Calculated properties

1. amorphous InGaZnO4 with a low mass density of 5.53 g cm⁻³, Ga atom (neighbours O at 1.84, 1.85 and 1.86 Å; nearest metal Zn at 3.15 Å; 1.89 Å from the defect) with the most spin in its sphere at an O vacancy (charge +1; the missing O was bonded to 2 In and 1 Ga; nearest metals Ga at 1.9 Å, In at 1.9 Å, In at 2.5 Å, Zn at 3.2 Å and In at 3.5 Å): HSE06 on r²SCAN geometries (remark: not checked against measurements; a learned potential made the glass; this method's Ga and In couplings were 30 to 70% too small in two measured radicals; the isotropic part lacks core polarization; this form is never the stable one in HSE06) isotropic ⁶⁹Ga hyperfine coupling 1004 MHz, principal ⁶⁹Ga hyperfine value (smallest in size) 952 MHz, principal ⁶⁹Ga hyperfine value (middle in size) 957 MHz, principal ⁶⁹Ga hyperfine value (largest in size) 1103 MHz
2. amorphous Ga-Zn oxide (Ga:Zn = 1:1), Ga atom (neighbours O at 1.82, 1.91 and 1.99 Å; nearest metal Zn at 2.81 Å; 2.94 Å from the defect) with the most spin in its sphere at an O vacancy holding one H (charge 0; as H on metal; the missing O was bonded to 2 Ga and 1 Zn; nearest metals Ga at 1.8 Å, Zn at 2.0 Å, Ga at 2.9 Å, Zn at 3.0 Å and Zn at 3.1 Å): DFT (r2SCAN) (remark: not checked against measurements; a learned potential made the glass; this method's Ga and In couplings were 30 to 70% too small in two measured radicals; the isotropic part lacks core polarization; this form is never the stable one in HSE06) isotropic ⁶⁹Ga hyperfine coupling 2289 MHz, principal ⁶⁹Ga hyperfine value (smallest in size) 2219 MHz, principal ⁶⁹Ga hyperfine value (middle in size) 2221 MHz, principal ⁶⁹Ga hyperfine value (largest in size) 2427 MHz
3. Ga2O3 (amorphous), Ga atom (neighbours O at 1.82, 1.84, 1.87 and 1.88 Å; nearest metal Ga at 2.91 Å; 4.51 Å from the defect) at an O vacancy (charge +1; the missing O was bonded to 4 Ga; nearest metals Ga at 1.7 Å, Ga at 2.1 Å, Ga at 2.2 Å, Ga at 2.3 Å and Ga at 3.3 Å): LAK on r²SCAN geometries (remark: not checked against measurements; a learned potential made the glass; the isotropic part lacks core polarization; this form is never the stable one in HSE06) isotropic ⁶⁹Ga hyperfine coupling 59.0 MHz, principal ⁶⁹Ga hyperfine value (smallest in size) 55.5 MHz, principal ⁶⁹Ga hyperfine value (middle in size) 55.8 MHz, principal ⁶⁹Ga hyperfine value (largest in size) 65.7 MHz
4. amorphous Ga-Zn oxide (Ga:Zn = 2:1), Ga atom (neighbours O at 1.87, 1.91 and 1.95 Å; nearest metal Ga at 3.17 Å; 1.51 Å from the defect) with the most spin in its sphere at an O vacancy (charge +1; the missing O was bonded to 2 Ga and 1 Zn; nearest metals Ga at 1.5 Å, Zn at 2.3 Å, Ga at 2.4 Å, Ga at 3.0 Å and Ga at 3.1 Å): HSE06 on r²SCAN geometries (remark: not checked against measurements; a learned potential made the glass; this method's Ga and In couplings were 30 to 70% too small in two measured radicals; the isotropic part lacks core polarization; this form is never the stable one in HSE06) isotropic ⁶⁹Ga hyperfine coupling 3239 MHz, principal ⁶⁹Ga hyperfine value (smallest in size) 3166 MHz, principal ⁶⁹Ga hyperfine value (middle in size) 3167 MHz, principal ⁶⁹Ga hyperfine value (largest in size) 3384 MHz
5. amorphous indium gallium oxide with an atomic In:Ga ratio of 1:1, Ga atom (neighbours O at 1.83, 1.83 and 1.86 Å; nearest metal Ga at 3.09 Å; 1.72 Å from the defect) at an O vacancy (charge +1; the missing O was bonded to 1 In and 2 Ga; nearest metals Ga at 1.7 Å, In at 1.9 Å, Ga at 2.6 Å, Ga at 3.3 Å and In at 3.4 Å): HSE06 on r²SCAN geometries (remark: not checked against measurements; a learned potential made the glass; this method's Ga and In couplings were 30 to 70% too small in two measured radicals; the isotropic part lacks core polarization; this form is never the stable one in HSE06) isotropic ⁶⁹Ga hyperfine coupling 776 MHz, principal ⁶⁹Ga hyperfine value (smallest in size) 722 MHz, principal ⁶⁹Ga hyperfine value (middle in size) 725 MHz, principal ⁶⁹Ga hyperfine value (largest in size) 883 MHz
6. amorphous indium gallium zinc oxide with an atomic ratio of In:Ga:Zn = 1:4:1, Ga atom (neighbours O at 1.81, 1.85, 1.86 and 1.92 Å; nearest metal Ga at 2.90 Å; 4.75 Å from the defect) at an O vacancy (charge +1; the missing O was bonded to 1 In, 2 Ga and 1 Zn; nearest metals In at 2.1 Å, Ga at 2.4 Å, Zn at 2.6 Å, Ga at 2.8 Å and Zn at 3.2 Å): DFT (r2SCAN) (remark: not checked against measurements; a learned potential made the glass; this method's Ga and In couplings were 30 to 70% too small in two measured radicals; the isotropic part lacks core polarization; this form is never the stable one in HSE06) isotropic ⁶⁹Ga hyperfine coupling 98.0 MHz, principal ⁶⁹Ga hyperfine value (smallest in size) 96.0 MHz, principal ⁶⁹Ga hyperfine value (middle in size) 96.0 MHz, principal ⁶⁹Ga hyperfine value (largest in size) 104 MHz
7. amorphous Ga-Zn oxide (Ga:Zn = 5:1), Ga atom (neighbours O at 1.85, 1.86, 1.91 and 1.96 Å; nearest metal Ga at 2.78 Å; 1.59 Å from the defect) at an O vacancy (charge +1; the missing O was bonded to 2 Ga and 1 Zn; nearest metals Ga at 1.6 Å, Ga at 1.7 Å, Zn at 2.2 Å, Ga at 2.9 Å and Ga at 3.2 Å): LAK on r²SCAN geometries (remark: not checked against measurements; a learned potential made the glass; the isotropic part lacks core polarization; this form is never the stable one in HSE06) isotropic ⁶⁹Ga hyperfine coupling 840 MHz, principal ⁶⁹Ga hyperfine value (smallest in size) 803 MHz, principal ⁶⁹Ga hyperfine value (middle in size) 805 MHz, principal ⁶⁹Ga hyperfine value (largest in size) 913 MHz
8. amorphous In-Ga oxide (In:Ga = 1:5), Ga atom (neighbours O at 1.84, 1.84, 1.86 and 1.89 Å; nearest metal Ga at 2.92 Å; 4.32 Å from the defect) at an O vacancy (charge +1; the missing O was bonded to 1 In and 2 Ga; nearest metals Ga at 1.8 Å, In at 2.0 Å, Ga at 2.5 Å, Ga at 3.4 Å and Ga at 3.5 Å): DFT (r2SCAN) (remark: not checked against measurements; a learned potential made the glass; this method's Ga and In couplings were 30 to 70% too small in two measured radicals; the isotropic part lacks core polarization) isotropic ⁶⁹Ga hyperfine coupling 112 MHz, principal ⁶⁹Ga hyperfine value (smallest in size) 109 MHz, principal ⁶⁹Ga hyperfine value (middle in size) 109 MHz, principal ⁶⁹Ga hyperfine value (largest in size) 119 MHz
9. amorphous indium gallium zinc oxide with an atomic ratio of In:Ga:Zn = 1:3:2, Ga atom (neighbours O at 1.80, 1.87 and 1.90 Å; nearest metal Zn at 2.79 Å; 1.58 Å from the defect) at an O vacancy (charge +1; the missing O was bonded to 1 Ga and 3 Zn; nearest metals Zn at 1.4 Å, Ga at 1.6 Å, Ga at 3.2 Å, Zn at 3.2 Å and Ga at 3.6 Å): LAK on r²SCAN geometries (remark: not checked against measurements; a learned potential made the glass; the isotropic part lacks core polarization; this form is never the stable one in HSE06) isotropic ⁶⁹Ga hyperfine coupling 931 MHz, principal ⁶⁹Ga hyperfine value (smallest in size) 868 MHz, principal ⁶⁹Ga hyperfine value (middle in size) 872 MHz, principal ⁶⁹Ga hyperfine value (largest in size) 1054 MHz